Task: estimate the HSE06 result for a Cl dopant on a S site in ordered Rb₂S₀.₅Se₀.₅ [P4/mmm, No. 123] (doped with 12.5% chlorine).
Answer: calculated widest gap in the density of states around EF 2.453 eV and largest local magnetic moment (spin contribution) 0.003 μ_B

Q: What does HSE06 give for ordered Cd₀.₁₂₅Hg₀.₁₂₅Zn₀.₇₅Te [Cm, No. 8]?
A: The calculated widest gap in the density of states around EF is 1.503 eV and the calculated energy of the lowest unoccupied state relative to the highest occupied state is 1.503 eV.

Q: What does TASK give for a Ge dopant on a Si site in Ra₂Si [Fm3̄m, No. 225] (1 of 8 replaced)?
A: The calculated widest gap in the density of states around EF is 0.699 eV and the calculated energy of the lowest unoccupied state relative to the highest occupied state is 0.699 eV.

Q: What does r2SCAN give for CaO₃Sr₂ [P3̄m1, No. 164]?
A: The calculated widest gap in the density of states around EF is 3.847 eV and the calculated energy of the lowest unoccupied state relative to the highest occupied state is 3.847 eV.